Formula; Symmetry; Case; Functional; Remark; Result
Ge3Pd5Sc2; Cmc2_1, no. 36; neutral vacancy on the Sc sublattice, Sc-rich; DFT-r2SCAN; -; E_form 3.02 eV
NiAs-type PtSn; P6_3/mmc, no. 194; (10-10) surface plane; RPBE; -; γ_surf 0.73 J m⁻²
Ba2W2N5; P21/c; -; HSE06+D3; -; magnetic moment per atom 0.00 μB per atom
Pd9Sc2V; P4/mmm, no. 123; -; DFT-r2SCAN; -; "modulus of rigidity (G) 74 GPa; Young's modulus E 194 GPa"
F5TeTl; Pnma, no. 62; (100) surface plane; r2SCAN+rVV10; -; γ_surf 0.19 J m⁻²
AlCTa2 MAX phase; P6_3/mmc, no. 194; -; DFT-r2SCAN; +1.05 eV on another face; r²SCAN adsorption energy difference ΔE_H − ΔE_OH 0.75 eV
gamma-Ag5Li8; -; -; DFT-r2SCAN; -; magnetic moment per atom 0.00 μB per atom
CdCu2SSe3Si; Pmn2_1, no. 31; (230) surface plane; DFT-r2SCAN; perhaps lowered by a distortion; γ_surf 0.30 J m⁻²
Al2BeN4Si; I-42m, no. 121; (110) surface plane; HSE06, as a correction to r2SCAN; from the mean of two faces 1.2 eV apart; "E_vac − E_C (HSE06) 2.49 eV; HSE06 ionisation potential (IP) for the lowest-energy facet 7.18 eV"
I8NbNi8O48Pb7; P1, no. 1; -; DFT-HSE06; the magnetic order is undecided; magnetic moment per atom 0.07 μB per atom
AlCuSe4Zn2; I-42m, no. 121; -; DFT-r2SCAN; -; "modulus of rigidity (G) 31 GPa; Young's modulus E 80 GPa"
Sb16Si7TiZn8; I-4, no. 82; (114) surface plane; DFT-r2SCAN; -; γ_surf 0.65 J m⁻²